Calculations on HfTi7N8 (Fm-3m, #225) with r²SCAN yield a net magnetic moment of 0.0 μB per atom. Calculations on Sc2Mg2Ti (I4/mmm, #139) with r²SCAN yield a net magnetic moment of 0.0 μB per atom. With r²SCAN, we obtain for Nb3W2B6 (Cmmm, #65) a net magnetic moment of 0.0 μB per atom. With derived from HSE06, and from the study of doping limits (r2SCAN+rVV10, against HSE06's band edges), we obtain for SrSc2Te4 (Pnma, #62) a span between the two doping limits of 2.02 eV. Calculations on a KCu2S3(111) slab (Cmcm, #63) with r²SCAN yield a work function of 4.0 eV. Calculations on Pt2MnSi (Cmcm, #63) with r²SCAN yield a formation energy of -0.7 eV per atom. Calculations on In3GaSb4 (P-43m, #215) with HSE06+D3 yield a net magnetic moment of 0.0 μB per atom. With DFT (r2SCAN), we obtain for Ni3O(OH)4 (P-3m1) (start: r²SCAN) a band gap of the r2SCAN run from which G0W0 starts of 2.87 eV.